At the LAK on r2SCAN+rVV10 geometries level, 2H-WS2:Cl (P63/mmc, [Cl] = 3.7×10²⁰ cm⁻³, 1% of S sites) (bulk layered crystal, periodic array of neutral dopants, at the undoped r2SCAN+rVV10 lattice, site symmetry m, no spin-orbit coupling) (remark: not checked against measurements; another form is close in energy, and other methods may prefer it; one dopant per cell can't show mixed charge states) shows a free-carrier-to-dopant ratio n_free/N_dop (carriers in host bands) of 0.00.
At the TASK on r2SCAN geometries level, Tl-doped 4H-SiC (P6₃mc, 3.0×10²¹ cm⁻³, 6.25% of C sites substituted) (periodic array of neutral dopants, site beside 4 Si (hexagonal), at the undoped r2SCAN lattice, site symmetry 3m, no spin-orbit coupling) (remark: not checked against measurements; the structure may be peculiar to so small a cell; another form is close in energy, and other methods may prefer it; one dopant per cell can't show mixed charge states) shows a free-carrier-to-dopant ratio n_free/N_dop (carriers in host bands) of 0.00.
At the TASK on r2SCAN geometries level, S-doped In2O3 (Ia-3, 4.8×10²⁰ cm⁻³, 1.04% of O sites substituted) (periodic array of neutral dopants, at the undoped r2SCAN lattice, no spin-orbit coupling) (remark: not checked against measurements) shows a free-carrier-to-dopant ratio n_free/N_dop (carriers in host bands) of 0.00.
At the TASK on r2SCAN geometries level, Se-doped 4H-SiC (P6₃mc, 1.56% of C sites substituted, 7.6×10²⁰ cm⁻³) (periodic array of neutral dopants, site beside 4 Si (hexagonal), at the undoped r2SCAN lattice, site symmetry m, no spin-orbit coupling) (remark: not checked against measurements; another form is close in energy, and other methods may prefer it; one dopant per cell can't show mixed charge states) shows a free-carrier-to-dopant ratio n_free/N_dop (carriers in host bands) of 0.00.